Computed values

LAK ΔSCF on r²SCAN geometries predicts that an O atom (of a hydroxyl; neighbours Ga at 2.02 Å (which has 5 O), In at 2.28 Å (6 O), In at 2.33 Å (5 O); H at 0.983 Å; 0.98 Å from the defect) at interstitial H (charge +1; as a hydroxyl; nearest metals In at 2.5 Å, In at 2.7 Å, In at 2.7 Å, Ga at 2.7 Å and Ga at 2.8 Å) in amorphous form of InGaZnO<sub>4</sub> (remark: a learned potential made the glass; without the cell's charged background, about 0.2 eV higher per unit of positive charge) has a ΔE<sub>B</sub>(O 1s) with respect to the pristine-film O average of 1.72 eV.